Task: estimate the r²SCAN result for the Zr<sub>La</sub> defect in K<sub>2</sub>AcLaS<sub>4</sub> in P2/m (1 out of 4).
Answer: unit-cell edge length a 7.462 Å, unit-cell parameter b 4.299 Å, cell length c 7.757 Å, doped-site bond distance d<sub>avg</sub>, averaged over the 6 nearest neighbours 2.709 Å and relative variation of the volume per atom -2.492 %

Task: estimate the PBEsol result for the (1 0 0) surface of SrAg<sub>4</sub>Ge<sub>2</sub> in Cmmm (6.6 Å slab).
Answer: N(E) within ~0.2 eV of E<sub>F</sub> 0.424 states/eV per atom

Q: What does r²SCAN give for W<sub>3</sub>B in Cmcm?
A: The formation energy is -0.12 eV/atom.

Q: What does r2SCAN-L give for Ta3Nb4N7 in I4/mmm?
A: The N(E) within ~0.4 eV of E<sub>F</sub> is 0.439 states/eV per atom.

Q: What does r²SCAN give for the neutral V<sub>Au</sub> defect in PtAu<sub>2</sub>Zn in P4/mmm (32-atom host supercell)?
A: The mean outward NN displacement Δr around the defect is -0.081 Å and the largest displacement magnitude among host-lattice atoms is 0.149 Å.

Task: estimate the MACE-MPA-0 (machine-learned potential) result for Ti<sub>2</sub>Co<sub>2</sub>NiSi<sub>4</sub> in P-3m1.
Answer: volume per atom 14.2 Å^3/atom

Q: What does LDA give for a neutral In vacancy (site 2 of 2) in ScIn2N3 in P3m1 (24-atom cell)?
A: The calculated HOMO-LUMO gap is 0.000 eV.

Task: estimate the TM result for the (1 1 0) surface of Pd<sub>3</sub>CuGa<sub>2</sub> in P4/mmm (6.6 Å slab) (remark: doubtful: it includes the strain energy of another functional's geometry).
Answer: surface energy 1.37 J/m²

Q: What does r²SCAN give for a neutral Sn vacancy (site 3 of 3) in Sr2Pt3AgSn4 in P-4m2 (30-atom cell, from the pure elements)?
A: The formation energy E<sub>f</sub> is 1.54 eV.

Q: What does LDA give for the neutral Al<sub>Sn</sub> defect in CdAl<sub>2</sub>SnO<sub>6</sub> in R3 (40-atom host supercell) (remark: doubtful: the moment doesn't fit the electron count, so bands are partly filled on this k-mesh)?
A: The total spin moment per cell is 0.725 μ_B and the largest atomic spin magnetic moment is 0.039 μ_B.

Q: What does r²SCAN give for the (100) surface of AgInGeO4 in I-4 (10.8 Å film)?
A: The conduction band minimum below the vacuum level is 6.12 eV.

Task: estimate the r2SCAN+D3(BJ)-ATM result for Ca<sub>2</sub>AlBiO<sub>6</sub> in P2<sub>1</sub>/c.
Answer: volume per atom 11.6 Å^3/atom

Task: estimate the r²SCAN result for V<sub>5</sub>Al<sub>4</sub> in I4/mmm.
Answer: unit-cell edge length a 8.673 Å, cell length c 3.374 Å, calculated density 4.745 g/cm3, avg. NN distance r<sub>NN</sub> 2.594 Å and min. internuclear distance 2.562 Å

Task: estimate the SOGGA11 result for InGa<sub>2</sub>Al<sub>2</sub>BAs<sub>6</sub> in Cm.
Answer: mixing energy relative to Ga<sub>3</sub>Al<sub>2</sub>BAs<sub>6</sub> and In<sub>3</sub>Al<sub>2</sub>BAs<sub>6</sub> in the Cm structure 2.753 meV atom⁻¹

Q: What does PBEsol give for a neutral Sn-on-Ca antisite (site 2 of 2) in Ca3LaSn12 in P4/mmm (32-atom cell)?
A: The N(E) within ~0.4 eV of E<sub>F</sub> is 0.460 states/eV per atom.

Task: estimate the HSE06 result for the (0 1 0) surface of Hg<sub>2</sub>Zn<sub>3</sub>Se<sub>4</sub>Te in R3m (6.3 Å slab).
Answer: surface energy 0.24 J/m²

Task: estimate the r2SCAN+D3(BJ) result for the neutral Zr<sub>Ti</sub> defect in ZrTiTe<sub>4</sub> in P2/m (24-atom host supercell).
Answer: N(E) within ~0.4 eV of E<sub>F</sub> 0.361 states/eV per atom

Q: What does r²SCAN give for the (1 0 0) surface of Ru<sub>2</sub>Si in C2/m (14.6 Å slab)?
A: The N(E) within ~0.2 eV of E<sub>F</sub> is 0.722 states/eV per atom.

Q: What does r²SCAN give for Bi substituting for Mn in Ca2MnO3 in P-3m1 (1 in 4) (remark: doubtful)?
A: The total spin moment per cell is 14 μ_B.

Task: estimate the r²SCAN result for Ba<sub>4</sub>S<sub>3</sub>O in P-43m.
Answer: formation energy -2.25 eV/atom

Task: estimate the r²SCAN result for the (1 0 1) surface of SrRhGa in P4/nmm (15.0 Å slab).
Answer: surface energy 1.06 J/m²

Task: estimate the PBEsol result for the (1 0 0) surface of NpAsS in P4/nmm (3.8 Å slab).
Answer: N(E) within ~0.2 eV of E<sub>F</sub> 2.582 states/eV per atom, spin polarisation of the electronic states near the Fermi level 96.42 % and largest atomic spin magnetic moment 3.321 μ_B

Task: estimate the mBEEF result for LiMnAsO<sub>5</sub> in P-1.
Answer: largest atomic spin magnetic moment 2.677 μ_B

Task: estimate the PBEsol result for the (1 1 0) surface of Ti<sub>2</sub>Ag<sub>5</sub> in I4/mmm (6.1 Å slab).
Answer: workfunction 4.24 eV